First-principles data

At the PBE level, the thulium sulfide Tm<sub>3</sub>S<sub>4</sub> in Pm-3m, no. 221 (remark: 4f moments left out) shows a net magnetization of 0.00 Bohr magnetons per atom.
According to HSEsol, the potassium sodium beryllium phosphide K<sub>2</sub>Na<sub>2</sub>BeP<sub>2</sub> in R-3m, no. 166 has a net magnetization of 0.00 Bohr magnetons per atom.
At the r2SCAN level, the Lu-Ni-Al compound LuNi<sub>4</sub>Al<sub>8</sub> in I4/mmm, no. 139 shows a net magnetization of 0.00 Bohr magnetons per atom.
At the r2SCAN+U level, NiCoPt2O6 in R3 shows a net magnetization of 0.00 Bohr magnetons per atom.